Relaxed structures from a DFT study of Zn on C's site in C (Fd-3m)

They can include metastable forms and reference structures, such as a clean host or a free molecule. Learned potentials proposed many of the starting structures, and made any amorphous part.

A periodic cell (C215Zn, net moment 2 μB), relaxed in HSE06:
216
Lattice="0 0 10.6793 0 -10.6793 0 10.6793 0 0" pbc="T T T"
C 0.58 -10.4 0.28
C 9.179 -8.32 0.28
C 4.006 -10.235 0.443
C 7.55 -10.239 0.442
C 5.78 -8.454 0.442
C 4.009 -6.67 0.445
C 7.54 -6.651 0.44
C 2.23 -4.891 0.445
C 5.78 -4.89 0.443
C 9.344 -4.894 0.443
C 0.446 -3.12 0.442
C 4.01 -3.12 0.443
C 7.56 -3.121 0.442
C 2.249 -1.36 0.44
C 9.34 -1.35 0.442
C 5.779 -1.34 0.442
C 2.232 -8.449 0.453
C 0.451 -6.668 0.453
C 3.119 -9.342 1.335
C 6.668 -9.347 1.332
C 4.896 -7.562 1.334
C 8.431 -7.544 1.324
C 3.137 -5.764 1.338
C 6.664 -5.774 1.333
C 10.237 -5.781 1.335
C 1.338 -4.004 1.334
C 4.896 -4.004 1.334
C 8.453 -4.007 1.333
C 3.126 -2.236 1.333
C 6.656 -2.244 1.334
C 10.232 -2.232 1.332
C 1.356 -0.469 1.324
C 8.409 -0.491 1.343
C 4.893 -0.447 1.333
Zn 10.258 -9.321 1.373
C 1.385 -7.515 1.366
C 2.231 -10.225 2.226
C 5.78 -10.237 2.225
C 4.01 -8.451 2.227
C 7.556 -8.459 2.221
C 5.784 -6.672 2.224
C 9.355 -6.669 2.226
C 2.266 -6.634 2.225
C 0.449 -4.89 2.227
C 4.016 -4.885 2.224
C 7.563 -4.894 2.224
C 2.228 -3.116 2.224
C 5.777 -3.123 2.223
C 9.342 -3.12 2.225
C 7.527 -1.373 2.222
C 0.441 -1.344 2.221
C 4.006 -1.337 2.224
C 9.176 -10.404 2.345
C 0.609 -8.291 2.37
C 8.429 -9.359 3.131
C 4.895 -9.344 3.115
C 3.132 -7.554 3.122
C 6.675 -7.565 3.113
C 1.346 -5.768 3.122
C 4.899 -5.781 3.116
C 8.457 -5.784 3.113
C 3.119 -4.001 3.116
C 6.673 -4.007 3.115
C 10.235 -4.005 3.115
C 1.335 -2.225 3.113
C 4.893 -2.227 3.115
C 8.447 -2.238 3.117
C 6.662 -0.453 3.117
C 10.221 -0.471 3.131
C 3.116 -0.443 3.113
C 1.38 -9.311 3.154
C 10.268 -7.52 3.154
C 0.447 -10.224 4.005
C 4.008 -10.233 4.008
C 7.539 -10.239 4.026
C 2.262 -8.451 4.039
C 5.784 -8.454 4.006
C 9.355 -8.453 4.005
C 4.014 -6.669 4.009
C 7.568 -6.676 4.002
C 0.449 -6.638 4.039
C 2.231 -4.886 4.009
C 5.787 -4.895 4.005
C 9.346 -4.892 4.008
C 0.446 -3.116 4.006
C 4.005 -3.113 4.005
C 7.561 -3.121 4.007
C 9.341 -1.361 4.026
C 2.224 -1.332 4.002
C 5.779 -1.339 4.007
C 3.134 -9.339 4.912
C 6.664 -9.346 4.904
C 10.237 -9.343 4.895
C 1.345 -7.555 4.908
C 4.899 -7.562 4.897
C 8.458 -7.566 4.892
C 3.119 -5.781 4.897
C 6.677 -5.785 4.893
C 10.24 -5.766 4.912
C 1.338 -4.001 4.897
C 4.896 -4.004 4.894
C 8.453 -4.007 4.895
C 3.115 -2.223 4.893
C 6.673 -2.227 4.894
C 10.233 -2.236 4.904
C 8.45 -0.45 4.901
C 1.334 -0.442 4.892
C 4.893 -0.447 4.895
C 2.229 -10.233 5.785
C 5.78 -10.235 5.788
C 9.344 -10.235 5.783
C 0.449 -8.451 5.786
C 4.014 -8.454 5.793
C 7.564 -8.454 5.783
C 2.23 -6.67 5.791
C 5.787 -6.674 5.783
C 9.347 -6.671 5.785
C 0.446 -4.886 5.793
C 4.007 -4.893 5.785
C 7.565 -4.896 5.783
C 2.226 -3.113 5.783
C 5.784 -3.116 5.784
C 9.344 -3.12 5.788
C 0.446 -1.336 5.783
C 4.004 -1.335 5.783
C 7.561 -1.339 5.786
C 1.337 -9.344 6.673
C 4.896 -9.344 6.674
C 8.453 -9.345 6.671
C 3.119 -7.562 6.677
C 6.674 -7.564 6.671
C 10.236 -7.563 6.673
C 1.338 -5.781 6.677
C 4.896 -5.784 6.674
C 8.454 -5.784 6.671
C 3.116 -4.004 6.674
C 6.674 -4.006 6.673
C 10.235 -4.004 6.674
C 1.336 -2.226 6.671
C 4.894 -2.226 6.673
C 8.452 -2.228 6.673
C 3.116 -0.446 6.671
C 6.672 -0.448 6.673
C 10.234 -0.447 6.671
C 0.446 -10.236 7.559
C 4.009 -10.235 7.558
C 7.561 -10.236 7.558
C 2.228 -8.454 7.562
C 5.779 -8.455 7.557
C 9.343 -8.454 7.559
C 0.446 -6.672 7.562
C 4.005 -6.673 7.565
C 7.562 -6.672 7.558
C 2.227 -4.895 7.565
C 5.784 -4.894 7.562
C 9.344 -4.891 7.558
C 0.445 -3.121 7.557
C 4.006 -3.116 7.562
C 7.563 -3.116 7.562
C 2.228 -1.338 7.558
C 5.784 -1.337 7.562
C 9.343 -1.339 7.558
C 3.125 -9.345 8.443
C 6.659 -9.345 8.437
C 10.233 -9.346 8.448
C 8.449 -7.562 8.442
C 10.235 -5.775 8.443
C 8.453 -4.006 8.45
C 10.234 -2.241 8.437
C 1.338 -0.451 8.442
C 4.894 -0.447 8.45
C 8.452 -0.448 8.448
C 1.335 -7.565 8.453
C 4.893 -7.563 8.451
C 3.115 -5.785 8.454
C 6.673 -5.784 8.451
C 1.337 -4.007 8.451
C 4.895 -4.005 8.452
C 3.116 -2.227 8.451
C 6.674 -2.226 8.452
C 2.249 -10.238 9.319
C 5.78 -10.236 9.338
C 9.343 -10.237 9.331
C 0.442 -8.458 9.337
C 4.006 -8.454 9.341
C 7.532 -8.455 9.31
C 2.225 -6.675 9.346
C 5.78 -6.672 9.339
C 9.341 -6.651 9.319
C 0.446 -4.894 9.341
C 4.005 -4.895 9.343
C 7.561 -4.892 9.339
C 2.228 -3.12 9.339
C 5.784 -3.116 9.341
C 9.343 -3.12 9.338
C 0.445 -1.368 9.31
C 4.008 -1.339 9.339
C 7.563 -1.337 9.341
C 1.355 -9.353 10.212
C 4.893 -9.345 10.231
C 8.418 -9.338 10.198
C 3.117 -7.564 10.235
C 6.663 -7.561 10.226
C 10.226 -7.545 10.212
C 1.336 -5.783 10.235
C 4.894 -5.783 10.231
C 8.45 -5.777 10.228
C 3.117 -4.006 10.231
C 6.672 -4.006 10.23
C 10.234 -4.007 10.231
C 1.339 -2.237 10.226
C 4.894 -2.228 10.23
C 8.452 -2.232 10.23
C 10.241 -0.482 10.198
C 3.123 -0.45 10.228
C 6.669 -0.448 10.23

A periodic cell (C215Zn, charge -1, net moment 1 μB), relaxed in HSE06:
216
Lattice="0 0 10.6793 0 -10.6793 0 10.6793 0 0" pbc="T T T"
C 0.591 -10.38 0.298
C 9.208 -8.317 0.269
C 4.008 -10.234 0.444
C 7.561 -10.234 0.444
C 5.783 -8.453 0.441
C 0.445 -6.67 0.444
C 4.009 -6.67 0.444
C 7.539 -6.649 0.441
C 2.229 -4.891 0.444
C 5.778 -4.888 0.443
C 9.344 -4.893 0.441
C 0.445 -3.117 0.444
C 4.009 -3.119 0.444
C 7.56 -3.119 0.444
C 2.248 -1.358 0.445
C 5.781 -1.339 0.444
C 2.233 -8.449 0.45
C 9.339 -1.343 0.45
C 3.12 -9.343 1.335
C 6.674 -9.347 1.331
C 4.897 -7.563 1.333
C 8.43 -7.54 1.303
C 3.135 -5.766 1.337
C 6.662 -5.772 1.329
C 10.237 -5.784 1.331
C 1.337 -4.005 1.334
C 4.894 -4.004 1.334
C 8.453 -4.007 1.333
C 3.126 -2.235 1.334
C 6.656 -2.244 1.337
C 10.233 -2.23 1.335
C 1.355 -0.465 1.33
C 4.895 -0.447 1.334
Zn 10.202 -9.311 1.367
C 1.38 -7.525 1.36
C 8.415 -0.489 1.36
C 2.233 -10.228 2.229
C 5.783 -10.237 2.225
C 4.011 -8.452 2.226
C 7.567 -8.462 2.217
C 5.786 -6.673 2.222
C 9.352 -6.676 2.216
C 2.263 -6.639 2.221
C 0.448 -4.893 2.225
C 4.014 -4.886 2.223
C 7.563 -4.896 2.222
C 2.228 -3.117 2.226
C 5.777 -3.124 2.223
C 9.342 -3.12 2.226
C 7.53 -1.372 2.221
C 0.439 -1.343 2.229
C 4.007 -1.337 2.226
C 9.208 -10.409 2.361
C 0.62 -8.317 2.361
C 8.43 -9.375 3.138
C 4.897 -9.345 3.115
C 3.131 -7.557 3.121
C 6.679 -7.569 3.109
C 10.266 -7.54 3.138
C 1.344 -5.773 3.118
C 4.899 -5.783 3.115
C 8.459 -5.789 3.109
C 3.119 -4.003 3.116
C 6.673 -4.009 3.115
C 10.235 -4.007 3.115
C 1.335 -2.227 3.115
C 4.893 -2.228 3.116
C 8.448 -2.24 3.121
C 6.664 -0.454 3.118
C 3.117 -0.444 3.115
C 1.38 -9.318 3.153
C 10.208 -0.489 3.153
C 0.445 -10.234 4.008
C 4.009 -10.234 4.008
C 7.539 -10.237 4.029
C 2.263 -8.457 4.039
C 5.786 -8.456 4.005
C 9.352 -8.462 4.002
C 4.013 -6.671 4.007
C 7.569 -6.679 3.999
C 0.448 -6.649 4.029
C 2.23 -4.89 4.007
C 5.787 -4.897 4.004
C 9.346 -4.895 4.005
C 0.445 -3.119 4.008
C 4.005 -3.114 4.005
C 7.562 -3.123 4.007
C 9.347 -1.372 4.039
C 2.224 -1.334 4.004
C 5.78 -1.339 4.007
C 3.135 -9.341 4.912
C 6.662 -9.349 4.906
C 10.237 -9.347 4.894
C 1.344 -7.56 4.905
C 4.899 -7.563 4.895
C 8.459 -7.569 4.89
C 3.119 -5.783 4.895
C 6.677 -5.787 4.891
C 10.24 -5.772 4.906
C 1.338 -4.003 4.896
C 4.896 -4.005 4.894
C 8.454 -4.009 4.895
C 3.115 -2.224 4.894
C 6.673 -2.228 4.895
C 10.231 -2.244 4.912
C 8.45 -0.454 4.905
C 1.335 -0.444 4.895
C 4.894 -0.448 4.896
C 2.229 -10.234 5.787
C 5.778 -10.235 5.79
C 9.344 -10.237 5.785
C 0.448 -8.453 5.785
C 4.014 -8.455 5.792
C 7.563 -8.456 5.783
C 2.23 -6.671 5.788
C 5.787 -6.674 5.781
C 9.346 -6.673 5.783
C 0.446 -4.888 5.79
C 4.006 -4.894 5.784
C 7.565 -4.897 5.781
C 2.226 -3.114 5.784
C 5.784 -3.116 5.784
C 9.345 -3.124 5.792
C 0.445 -1.339 5.787
C 4.004 -1.336 5.784
C 7.561 -1.339 5.788
C 1.337 -9.344 6.673
C 4.894 -9.344 6.674
C 8.453 -9.345 6.671
C 3.119 -7.562 6.675
C 6.673 -7.563 6.669
C 10.235 -7.563 6.671
C 1.338 -5.782 6.675
C 4.896 -5.784 6.673
C 8.454 -5.783 6.669
C 3.116 -4.004 6.674
C 6.674 -4.005 6.673
C 10.234 -4.004 6.674
C 1.336 -2.226 6.674
C 4.895 -2.226 6.674
C 8.452 -2.228 6.675
C 3.116 -0.446 6.674
C 6.672 -0.448 6.675
C 10.234 -0.447 6.673
C 0.445 -10.234 7.561
C 4.009 -10.234 7.559
C 7.56 -10.234 7.559
C 2.228 -8.453 7.561
C 5.777 -8.455 7.554
C 9.342 -8.452 7.558
C 0.445 -6.67 7.559
C 4.005 -6.673 7.564
C 7.562 -6.671 7.555
C 2.226 -4.894 7.564
C 5.784 -4.894 7.562
C 9.345 -4.886 7.554
C 0.445 -3.119 7.559
C 4.005 -3.115 7.563
C 7.563 -3.114 7.564
C 2.227 -1.337 7.561
C 5.784 -1.336 7.564
C 9.343 -1.337 7.561
C 3.126 -9.344 8.443
C 6.656 -9.341 8.434
C 10.233 -9.343 8.449
C 4.893 -7.562 8.45
C 8.448 -7.557 8.438
C 6.673 -5.783 8.45
C 10.231 -5.766 8.434
C 8.452 -4.003 8.45
C 10.234 -2.235 8.443
C 1.338 -0.447 8.446
C 1.335 -7.563 8.451
C 3.115 -5.784 8.454
C 1.336 -4.004 8.452
C 4.895 -4.004 8.452
C 3.115 -2.225 8.453
C 6.674 -2.224 8.454
C 4.895 -0.446 8.452
C 8.454 -0.444 8.451
C 2.248 -10.233 9.32
C 5.781 -10.234 9.339
C 9.339 -10.228 9.335
C 4.007 -8.453 9.341
C 7.53 -8.457 9.306
C 0.439 -8.449 9.335
C 2.224 -6.674 9.344
C 5.78 -6.671 9.339
C 9.347 -6.639 9.306
C 0.445 -4.891 9.339
C 4.004 -4.894 9.342
C 7.561 -4.89 9.339
C 2.227 -3.117 9.341
C 5.784 -3.114 9.342
C 9.343 -3.117 9.341
C 0.444 -1.358 9.32
C 4.008 -1.337 9.341
C 7.564 -1.334 9.344
C 1.355 -9.348 10.213
C 4.895 -9.344 10.231
C 8.415 -9.318 10.189
C 3.117 -7.563 10.234
C 6.664 -7.56 10.224
C 10.208 -7.525 10.189
C 1.335 -5.783 10.234
C 4.894 -5.782 10.23
C 8.45 -5.773 10.224
C 3.116 -4.004 10.232
C 6.672 -4.003 10.23
C 10.234 -4.005 10.231
C 1.338 -2.232 10.231
C 4.895 -2.226 10.232
C 8.454 -2.227 10.234
C 10.239 -0.465 10.213
C 3.123 -0.447 10.231
C 6.673 -0.444 10.234

A periodic cell (C215Zn, charge -2), relaxed in HSE06:
216
Lattice="0 0 10.6793 0 -10.6793 0 10.6793 0 0" pbc="T T T"
C 4.001 -10.266 0.413
C 0.447 -10.233 0.446
C 7.569 -10.238 0.441
C 2.228 -8.452 0.443
C 5.816 -8.451 0.413
C 9.342 -8.455 0.441
C 0.414 -6.679 0.413
C 4.002 -6.678 0.443
C 7.566 -6.675 0.441
C 2.229 -4.865 0.413
C 5.782 -4.898 0.446
C 9.339 -4.893 0.441
C 0.442 -3.111 0.441
C 4.005 -3.114 0.441
C 7.564 -3.117 0.444
C 2.225 -1.338 0.441
C 5.787 -1.341 0.441
C 9.345 -1.335 0.444
C 3.144 -9.377 1.303
C 6.686 -9.351 1.328
C 10.235 -9.343 1.337
C 4.926 -7.594 1.303
C 8.454 -7.565 1.333
C 1.304 -7.537 1.303
C 3.086 -5.754 1.303
C 6.674 -5.788 1.337
C 10.223 -5.78 1.328
C 1.329 -3.995 1.328
C 4.892 -4.007 1.337
C 8.453 -4.004 1.332
C 3.115 -2.226 1.333
C 6.677 -2.228 1.332
C 10.232 -2.224 1.332
C 4.9 -0.457 1.328
C 1.337 -0.445 1.337
C 8.456 -0.448 1.332
C 4.151 -8.602 2.078
C 2.078 -6.529 2.078
C 5.816 -10.266 2.228
C 2.228 -10.236 2.227
C 9.342 -10.238 2.224
C 0.444 -8.452 2.227
C 7.567 -8.457 2.223
C 5.786 -6.678 2.227
C 9.342 -6.674 2.223
C 0.414 -4.865 2.228
C 4.002 -4.894 2.227
C 7.566 -4.892 2.224
C 2.223 -3.114 2.223
C 5.788 -3.114 2.224
C 9.337 -3.108 2.225
C 0.442 -1.338 2.224
C 4.006 -1.338 2.223
C 7.572 -1.343 2.225
C 1.304 -9.376 3.143
C 4.926 -9.377 3.085
C 8.454 -9.346 3.114
Zn 3.115 -7.565 3.114
C 6.675 -7.565 3.114
C 10.234 -7.565 3.114
C 1.304 -5.754 3.085
C 4.926 -5.754 3.143
C 8.454 -5.784 3.114
C 3.115 -4.005 3.114
C 6.691 -3.989 3.118
C 10.218 -3.989 3.11
C 1.334 -2.226 3.114
C 4.896 -2.226 3.114
C 8.454 -2.226 3.114
C 6.691 -0.463 3.11
C 10.218 -0.463 3.118
C 3.115 -0.447 3.114
C 0.414 -10.266 4
C 4.002 -10.236 4.001
C 7.566 -10.238 4.004
C 5.786 -8.452 4.001
C 9.342 -8.457 4.005
C 0.444 -6.678 4.001
C 7.567 -6.674 4.005
C 2.228 -4.894 4.001
C 5.816 -4.865 4
C 9.342 -4.892 4.004
C 0.442 -3.114 4.004
C 4.006 -3.114 4.005
C 7.572 -3.108 4.003
C 2.223 -1.338 4.005
C 5.788 -1.338 4.004
C 9.337 -1.343 4.003
C 2.079 -8.602 4.15
C 4.151 -6.529 4.15
C 3.086 -9.376 4.925
C 10.223 -9.351 4.9
C 6.674 -9.343 4.891
C 1.304 -7.594 4.925
C 8.454 -7.565 4.895
C 4.926 -7.537 4.925
C 3.144 -5.754 4.925
C 6.686 -5.78 4.9
C 10.235 -5.788 4.891
C 1.337 -4.007 4.891
C 4.9 -3.995 4.9
C 8.456 -4.004 4.896
C 3.115 -2.226 4.895
C 6.677 -2.224 4.896
C 10.232 -2.228 4.896
C 1.329 -0.457 4.9
C 4.892 -0.445 4.891
C 8.453 -0.448 4.896
C 2.229 -10.266 5.815
C 5.782 -10.233 5.782
C 9.339 -10.238 5.787
C 0.414 -8.451 5.815
C 4.002 -8.452 5.785
C 7.566 -8.455 5.787
C 2.228 -6.678 5.785
C 5.815 -6.679 5.815
C 9.342 -6.675 5.787
C 0.447 -4.898 5.782
C 4.001 -4.865 5.815
C 7.569 -4.893 5.787
C 2.225 -3.114 5.787
C 5.787 -3.111 5.787
C 9.345 -3.117 5.784
C 0.442 -1.341 5.787
C 4.005 -1.338 5.787
C 7.564 -1.335 5.784
C 1.329 -9.351 6.685
C 4.892 -9.343 6.673
C 8.452 -9.347 6.676
C 3.115 -7.565 6.674
C 6.691 -7.562 6.69
C 10.218 -7.569 6.69
C 1.337 -5.788 6.673
C 4.9 -5.78 6.685
C 8.456 -5.784 6.676
C 3.118 -3.989 6.69
C 6.676 -4.004 6.675
C 10.235 -4.007 6.673
C 1.333 -2.228 6.676
C 4.896 -2.224 6.676
C 8.454 -2.226 6.674
C 3.111 -0.463 6.69
C 6.673 -0.445 6.673
C 10.233 -0.447 6.675
C 0.442 -10.238 7.569
C 4.005 -10.238 7.566
C 7.564 -10.236 7.563
C 2.223 -8.457 7.566
C 5.788 -8.455 7.566
C 9.337 -8.455 7.571
C 0.442 -6.675 7.566
C 4.006 -6.674 7.566
C 7.572 -6.676 7.571
C 2.225 -4.892 7.566
C 5.787 -4.893 7.569
C 9.345 -4.895 7.563
C 0.444 -3.117 7.563
C 4.004 -3.108 7.571
C 7.565 -3.115 7.564
C 2.225 -1.343 7.571
C 5.785 -1.335 7.563
C 9.344 -1.336 7.564
C 3.115 -9.346 8.454
C 6.677 -9.347 8.452
C 10.232 -9.347 8.456
C 1.334 -7.565 8.454
C 4.896 -7.565 8.454
C 8.454 -7.565 8.454
C 3.115 -5.784 8.454
C 6.677 -5.784 8.456
C 10.232 -5.784 8.452
C 1.333 -4.004 8.452
C 4.896 -4.004 8.456
C 8.454 -4.005 8.454
C 3.115 -2.226 8.454
C 6.675 -2.226 8.454
C 10.234 -2.226 8.454
C 1.333 -0.448 8.456
C 4.896 -0.448 8.452
C 8.454 -0.446 8.454
C 2.225 -10.238 9.342
C 5.787 -10.238 9.339
C 9.345 -10.236 9.345
C 0.442 -8.455 9.342
C 4.006 -8.457 9.341
C 7.572 -8.455 9.336
C 2.223 -6.674 9.341
C 5.788 -6.675 9.342
C 9.337 -6.676 9.336
C 0.442 -4.893 9.339
C 4.005 -4.892 9.342
C 7.564 -4.895 9.345
C 2.225 -3.108 9.336
C 5.785 -3.117 9.345
C 9.344 -3.115 9.343
C 0.444 -1.335 9.345
C 4.004 -1.343 9.336
C 7.565 -1.336 9.343
C 4.9 -9.351 10.222
C 1.337 -9.343 10.234
C 8.456 -9.347 10.231
C 3.115 -7.565 10.233
C 6.691 -7.569 10.217
C 10.218 -7.562 10.217
C 1.329 -5.78 10.222
C 4.892 -5.788 10.235
C 8.453 -5.784 10.231
C 3.111 -3.989 10.217
C 6.673 -4.007 10.235
C 10.233 -4.004 10.232
C 1.333 -2.224 10.231
C 4.896 -2.228 10.231
C 8.454 -2.226 10.233
C 3.118 -0.463 10.217
C 6.676 -0.447 10.232
C 10.235 -0.445 10.235
